First-principles data

Li2AgAuPd2O4 (space group Pmm2, no. 25), periodic 1/1 multilayer
functional: HSE06@PBE
computed band gap: 1.4 eV

NaLiTe (space group P4/nmm, no. 129)
functional: HSE06
computed band gap: 3.2 eV

ordered Hf0.5Zr0.25Ti0.25O2 (space group P-4m2, no. 115), periodic 1/1 multilayer
functional: HSEsol
computed band gap: 3.8 eV

TaS2, isolated sheet, bilayer, 180° twist, S on top of Ta
functional: r2SCAN
computed band gap: 0.0 eV

ordered Ba0.5Sr0.5Mg2Bi2 (space group P-3m1, no. 164), periodic 1/1 multilayer
functional: PBEsol
computed band gap: 0.4 eV

MoSe2, isolated sheet, parallel-stacked bilayer, Se on top of Mo
functional: PBE+D3(BJ)
computed band gap: 1.1 eV

BaSnAsI (space group Pmm2, no. 25)
functional: PW91
computed band gap: 0.0 eV

In2SeS, sheet, two layers, parallel, S over a hollow
functional: HSE06@PBE
computed band gap: 1.8 eV

BiSbTe3, isolated sheet
functional: PBE+D3(BJ)
computed band gap: 0.8 eV

BaPbHfSnO6 (space group P4/mmm, no. 123), periodic 2/2 multilayer
functional: LDA
computed band gap: 1.9 eV

WSeTe, isolated sheet
functional: HSE06@PBE
computed band gap: 1.9 eV

WSSe, isolated sheet, bilayer, 180° twist, Se on top of S
functional: PBE+D3(BJ)
computed band gap: 1.1 eV

GaSe, sheet, two layers, turned 180°, Se over a hollow
functional: r2SCAN+D3(BJ)
computed band gap: 2.0 eV

PdNiGe2 (space group Pmn21, no. 31)
functional: PBE
computed band gap: 0.0 eV

ordered Mo0.5W0.5O3 (space group Fm-3m, no. 225), periodic 1/1 multilayer
functional: GW (G0W0 from PBE)
computed band gap: 0.5 eV

CdBr2, isolated sheet
functional: HSEsol
computed band gap: 4.5 eV